RPBE//rev-vdW-DF2 gives the reaction Co(Me-amd)2(g) + 8 H2O(g) → Co(s) + 4 CO2(g) + 4 HCN(g) + 15 H2(g) (Me-amd: N,N'-dimethylacetamidinate) (remark: this method missed its lab check, putting depositions too far uphill) a ΔE_rxn (electronic) of 8.63 eV, a free energy change of the reaction at 200 °C, 1 bar of each gas of -2.53 eV, a free energy change of the reaction at 300 °C, 1 bar of each gas of -4.21 eV and a free energy change of the reaction at 400 °C, 1 bar of each gas of -5.93 eV. rev-vdW-DF2 gives the reaction ZrCl4(g) + 5 [Al(CH3)2Cl]2(g) → ZrAl3(s) + 7 Al(CH3)Cl2(g) + 13 CH3(g) (remark: this method missed its lab check, putting depositions too far uphill) a ΔE_rxn (electronic) of 29.74 eV, a free energy change of the reaction at 200 °C, 1 bar of each gas of 18.27 eV, a free energy change of the reaction at 300 °C, 1 bar of each gas of 16.19 eV and a free energy change of the reaction at 400 °C, 1 bar of each gas of 14.14 eV. r2SCAN+rVV10//rev-vdW-DF2 predicts that the reaction HfCp2Cl2(g) + 11/3 SiH2Cl2(g) → HfSi(s) + 5/3 CpH(g) + 5/3 SiHCl3(g) + SiCl2(g) + 5/6 C2H4(g) + 7/3 HCl(g) (remark: this method missed its lab check, putting depositions too far uphill) has a ΔE_rxn (electronic) of 5.65 eV, a free energy change of the reaction at 200 °C, 1 bar of each gas of 3.68 eV, a free energy change of the reaction at 300 °C, 1 bar of each gas of 3.27 eV and a free energy change of the reaction at 400 °C, 1 bar of each gas of 2.87 eV. optB88-vdW//rev-vdW-DF2 gives the reaction Ni(iPr-dad)2(g) + 10/3 (CH3)2NNH2(g) → Ni(s) + 32/3 CH3NCH2(g) + 4/3 CH4(g) (iPr-dad: 1,4-diisopropyl-1,4-diazabutadiene) (remark: this method missed its lab check, putting depositions too far uphill) a ΔE_rxn (electronic) of 5.85 eV, a free energy change of the reaction at 200 °C, 1 bar of each gas of -1.65 eV, a free energy change of the reaction at 300 °C, 1 bar of each gas of -3.00 eV and a free energy change of the reaction at 400 °C, 1 bar of each gas of -4.36 eV. optB88-vdW//rev-vdW-DF2 gives the reaction MoI4(g) + 12 SiH2Cl2(g) → MoSi2(s) + 8 SiHCl3(g) + 2 SiI2(g) + 8 H2(g), per MoI4 consumed (remark: this method missed its lab check, putting depositions too far uphill) a ΔE_rxn (electronic) of -0.58 eV, a free energy change of the reaction at 200 °C, 1 bar of each gas of -3.12 eV, a free energy change of the reaction at 300 °C, 1 bar of each gas of -3.57 eV and a free energy change of the reaction at 400 °C, 1 bar of each gas of -4.03 eV. RPBE//rev-vdW-DF2 predicts that the reaction Rh(acac)(cod)(g) → Rh(s) + cod(g) + 4/5 Hacac(g) + 3/10 C2H2(g) + 2/5 CO(g) (Hacac: acetylacetone (enol), acac: acetylacetonate, cod: 1,5-cyclooctadiene) (remark: this method missed its lab check, putting depositions too far uphill) has a ΔE_rxn (electronic) of 0.97 eV, a free energy change of the reaction at 200 °C, 1 bar of each gas of -0.46 eV, a free energy change of the reaction at 300 °C, 1 bar of each gas of -0.73 eV and a free energy change of the reaction at 400 °C, 1 bar of each gas of -1.00 eV. optB88-vdW//rev-vdW-DF2 gives the reaction 2 Ni(CH2CHCH2)Cp(g) + 101/14 Al(CH3)3(g) → Ni2Al3(s) + 2 Al(CH3)2Cp(g) + 31/14 AlCp(g) + 11/14 H2(g) + 88/7 CH4(g) (remark: this method missed its lab check, putting depositions too far uphill) a ΔE_rxn (electronic) of -7.70 eV, a free energy change of the reaction at 200 °C, 1 bar of each gas of -10.66 eV, a free energy change of the reaction at 300 °C, 1 bar of each gas of -11.26 eV and a free energy change of the reaction at 400 °C, 1 bar of each gas of -11.83 eV. r2SCAN+rVV10//rev-vdW-DF2 gives deposition of solid W from gaseous W(C6H6)2 and HCOOH by W(C6H6)2 + 12 HCOOH → W + 24 CO + 18 H2, with all other species gaseous (remark: this method missed its lab check, putting depositions too far uphill) a ΔE_rxn (electronic) of 29.53 eV, a free energy change of the reaction at 200 °C, 1 bar of each gas of 5.31 eV, a free energy change of the reaction at 300 °C, 1 bar of each gas of 1.25 eV and a free energy change of the reaction at 400 °C, 1 bar of each gas of -2.84 eV. optB88-vdW//rev-vdW-DF2 predicts that the reaction Pt(MeCp)(CH3)3(g) + 9 HCOOH(g) → Pt(s) + 18 CO(g) + 17 H2(g) (remark: this method missed its lab check, putting depositions too far uphill) has a ΔE_rxn (electronic) of 20.47 eV, a free energy change of the reaction at 200 °C, 1 bar of each gas of 0.15 eV, a free energy change of the reaction at 300 °C, 1 bar of each gas of -3.21 eV and a free energy change of the reaction at 400 °C, 1 bar of each gas of -6.59 eV. rev-vdW-DF2 predicts that the reaction Ti(N(CH3)2)3Cp(g) + 2 SiHCl3(g) → TiSi(s) + SiCl4(g) + 4 C2H4(g) + 3 HCN(g) + 2 H2(g) + 2 HCl(g) (remark: this method missed its lab check, putting depositions too far uphill) has a ΔE_rxn (electronic) of 9.61 eV, a free energy change of the reaction at 200 °C, 1 bar of each gas of 2.35 eV, a free energy change of the reaction at 300 °C, 1 bar of each gas of 1.03 eV and a free energy change of the reaction at 400 °C, 1 bar of each gas of -0.28 eV. optB88-vdW//rev-vdW-DF2 gives the reaction 5 MoH2Cp2(g) + 3 SiH3CH3(g) → Mo5Si3(s) + 53/5 CpH(g) + 36/5 H2(g) (remark: this method missed its lab check, putting depositions too far uphill) a ΔE_rxn (electronic) of 0.70 eV, a free energy change of the reaction at 200 °C, 1 bar of each gas of -6.13 eV, a free energy change of the reaction at 300 °C, 1 bar of each gas of -7.50 eV and a free energy change of the reaction at 400 °C, 1 bar of each gas of -8.85 eV. r2SCAN+rVV10//rev-vdW-DF2 gives the reaction 1/2 [ScI3]2(g) + 5/2 SiH4(g) → ScSi(s) + 3/2 SiI2(g) + 5 H2(g) (remark: this method missed its lab check, putting depositions too far uphill) a ΔE_rxn (electronic) of 3.60 eV, a free energy change of the reaction at 200 °C, 1 bar of each gas of 1.39 eV, a free energy change of the reaction at 300 °C, 1 bar of each gas of 0.97 eV and a free energy change of the reaction at 400 °C, 1 bar of each gas of 0.55 eV.